Ca4Fe14O25 (space group R32), (0001)-oriented surface; r²SCAN+U (remark: may be polar); E_surf 1.31 J m-2
GdHO (space group F-43m), (110)-oriented surface; r2SCAN; E_surf 1.05 J m-2
CrSn6Ge6Te13 (space group R3), (21-31) surface; r2SCAN; E_surf 0.23 J m-2
Ga16As15I (space group P3m1), (0001)-oriented surface; r2SCAN (remark: may be polar); E_surf 0.53 J m-2
Ca18Mg5PtO24 (space group P-1), (001)-oriented surface; r2SCAN; E_surf 1.20 J m-2
SiS2 (space group I-42d), (110)-oriented surface; r2SCAN; E_surf 0.05 J m-2
perovskite CaMnO3 (space group Pnma), (121)-oriented surface; r2SCAN; E_surf 1.33 J m-2
Gd2V2O2Se3 (space group P3m1), (11-20) surface; r2SCAN; E_surf 1.14 J m-2